rev-vdW-DF2 on r²SCAN+rVV10 geometries gives the reaction B-O + H2 → B-H + H-O of one molecule with one B-O bond in BPSG with an atomic ratio B:P:Si = 3:2:14 (modeled as Si₂₈B₆P₄O₇₅) (at a representative 1.35 Å B–O bond, attacked B coordinated by 3 O, leaving O by 1 B and 1 Si, B–O–Si angle 149°) (remark: barely checked against measurements; the glass is a bond-switching model; probably about 0.2 eV too low, to judge by coupled cluster on molecules; the attacked bond doesn't fully break) a transition-state energy (relative to the free gas and the empty glass) of 2.10 eV and an activation barrier (from the molecule's lowest state beside the bond) of 2.16 eV.
HSE06-D3(BJ)//r²SCAN+rVV10 predicts that the reaction [C4H10O3Si]H* + HfCl4 → [C4H10O3Si]HfCl3* + HCl at a full inhibitor layer of butyltrihydroxysilane (bound by Si(nBu)(OH)3 + NH2* → SiC4H11O3* + NH3; 3.4 per nm²) on amorphous Si₃N₄ with surface densities of 4.3 NH₂ and 4.3 NH per nm² (1.16 nm² supercell) (remark: not checked against measurements; from a constrained structure, not a true saddle; its edge-sharing tetrahedra may be unusually reactive; one patch of a glass that a learned potential made; the slab has a lower form; the top may be a constrained point on the way into the layer) has a transition-state energy (relative to the separated reactants) of -0.60 eV.
optB88-vdW//r²SCAN+rVV10 predicts that the reaction Ru(dmpd)2 → C14H21Ru* + H* (by C-H scission; Ru(dmpd)2 = bis(2,4-dimethylpentadienyl)ruthenium) at a full inhibitor layer of butanethiol (bound by BuSH → C4H9S* + ½ H2; 5.7 per nm²), less one molecule per cell, on bare Ru(0001) (1.57 nm² cell) (remark: not checked against measurements; an unconfirmed saddle) has a transition-state energy (relative to the separated reactants) of 2.23 eV, an activation barrier (from the adsorbed state) of 3.10 eV and a shift of the transition-state energy by the inhibitor (inhibited less uninhibited surface, each at its best site) of 4.83 eV.
HSE06-D3(BJ)//r²SCAN+rVV10 predicts that the reaction O-H* + HfCp(NMe2)3 → O-Hf(C5H5)(NMe2)2* + HNMe2 (HfCp(NMe2)3 = (cyclopentadienyl)tris(dimethylamido)hafnium) at a full inhibitor layer of 3-hexyne (bound by hexyne + H* → C6H11*; 2.5 per nm²), less one molecule per cell, on a-HfO₂ (6.7 OH/nm²) (1.19 nm² supercell) (remark: not checked against measurements; one patch of a glass that a learned potential made) has a transition-state energy (relative to the separated reactants) of -0.45 eV, an activation barrier (from the adsorbed state) of 0.78 eV and a shift of the transition-state energy by the inhibitor (inhibited less uninhibited surface, each at its best site) of 1.30 eV.
rev-vdW-DF2//r²SCAN+rVV10 predicts that the reaction HfI4 → HfI3* + I* at a full inhibitor layer of bis(dimethylamino)dimethylsilane (bound by SiMe2(NMe2)2 → SiC4H12N* + C2H6N*; 1.3 per nm²) on bare W(110) (1.48 nm² cell) (remark: not checked against measurements; the inhibitors move aside, over an unknown barrier; the top may be a constrained point on the way into the layer) has a transition-state energy (relative to the separated reactants) of 0.75 eV and a shift of the transition-state energy by the inhibitor (inhibited less uninhibited surface, each at its best site) of 5.46 eV.
r²SCAN on r²SCAN+rVV10 geometries predicts that the reaction Si-CH3 + H2 → Si-H + CH4 of one molecule with one Si-CH3 bond in a-SiCN:H with 39 at.% H (modeled as Si₃₆N₂₂C₂₈H₅₄) (one bond chosen for a low TS, 1.87 Å long, coordination 2 N + 2 C at the attacked Si and 3 H + 1 Si at the leaving C, angles to the bond at that C 109°, 110°, 114°) (remark: barely checked against measurements; the glass is a bond-switching model; other bonds change too; probably about 0.2 eV too low, to judge by coupled cluster on molecules) has a transition-state energy (relative to the free gas and the empty glass) of 2.66 eV and an activation barrier (from the molecule's lowest state beside the bond) of 2.66 eV.
optB88-vdW//r²SCAN+rVV10 gives the reaction O-[C4H12NSi]* + MoO2Cl2 → O-MoOCl2(O[C4H12NSi])* at a full inhibitor layer of bis(dimethylamino)dimethylsilane (bound by SiMe2(NMe2)2 + H* → SiC4H12N* + C2H7N; 2.0 per nm²) on amorphous TiO2 with 4.1 OH per nm² (1.46 nm² cell) (remark: not checked against measurements; one patch of a glass that a learned potential made) a transition-state energy (relative to the separated reactants) of -0.24 eV, an activation barrier (from the adsorbed state) of 0.94 eV and a reaction energy (from the separated reactants to the adsorbed products) of -1.11 eV.
rev-vdW-DF2//r²SCAN+rVV10 gives the reaction O-H* + MoO2Cl2 → O-MoO2Cl* + HCl at a full inhibitor layer of acetic acid (bound by AcOH + OH* → C2H3O2* + H2O; 4.5 per nm²), less one molecule per cell, on hydroxylated m-ZrO₂(1̄11), bridging OH coverage 4.5 nm⁻² (1.33 nm² supercell) (remark: not checked against measurements) a transition-state energy (relative to the separated reactants) of -0.47 eV, an activation barrier (from the adsorbed state) of 1.19 eV, a shift of the transition-state energy by the inhibitor (inhibited less uninhibited surface, each at its best site) of 1.25 eV and a reaction energy (from the separated reactants to the separated products) of -0.62 eV.